| Crystal | Symmetry | System | Method | Result |
|---|---|---|---|---|
| rock-salt ThN | Fm-3m | (001) surface, 5.1 Å film | r2SCAN+rVV10 | calculated band gap 0.00 eV |
| BaSe3 | P-421m | point defect Se_i⁰, 32-atom cell, Se-rich | optB88-vdW | defect formation energy 1.51 eV |
| CdHgPCl | R3m | isolated sheet, 3 layers | r2SCAN+D3(BJ) | calculated band gap 0.00 eV |
| NiAs-type TiS | - | (10-10) facet, 8.3 Å film | DFT-PBEsol | mean distance to the nearest neighbour 2.377 Å; distance between the film's outermost nuclei 7.442 Å; shortest distance between two atoms 2.319 Å |